DFT results

Formula; Space group; System; Method; Remark; Result
Mg2S2SeZn; Cmc2_1; Li_Zn; r2SCAN with HSE06 band edges; further charges may be stable; "acceptor ionization energy (0/-) 1.13 eV; (0/-) charge transition level below the CBM 2.68 eV"
Be2SSe; I-42d; Cl_S; hybrid DFT (HSE06); -; "(+/-) charge transition level above the VBM 3.40 eV; (+/-) charge transition level below the CBM 0.30 eV"
Ge2As2Te5; P-3m1; Te vacancy, site 2d at 1/3 2/3 0.41; DD-RSH-CAM; further charges may be stable; "(2+/+) charge transition level above the VBM 0.11 eV; (2+/+) charge transition level below the CBM 0.22 eV"
As2Ru3Ti2; R3m; Ge_As, position 3a, x/a = 0, y/b = 0, z/c = 0.25; hybrid DFT (HSE06); -; "acceptor ionization energy (0/-) 0.00 eV; (0/-) charge transition level below the CBM 0.89 eV"
AlO4RbSi; Pna2_1; B_Si; hybrid DFT (HSE06); further charges may be stable; "(+/0) charge transition level above the VBM 0.17 eV; donor ionization energy (+/0) 6.08 eV; acceptor ionization energy (0/-) 1.86 eV; (0/-) charge transition level below the CBM 4.39 eV"
alpha-quartz germanium(IV) oxide; -; (Al_Ge + N_O) complex; hybrid DFT (HSE06); "Al_Ge–N_O(+2) has rearranged away from the named sites; the host may rearrange around Al_Ge–N_O(+2)"; "(2+/+) charge transition level above the VBM 1.32 eV; (2+/+) charge transition level below the CBM 4.15 eV"
AgInP2Se6; P-31c; F on Se's site; r2SCAN+rVV10 with HSE06 band edges; -; "(+/-) charge transition level above the VBM 0.80 eV; (+/-) charge transition level below the CBM 0.65 eV"
NaPbB5O9; P21/c; Na on Pb's site; r2SCAN with HSE06 band edges; further charges may be stable; "acceptor ionization energy (0/-) 2.07 eV; (0/-) charge transition level below the CBM 3.88 eV"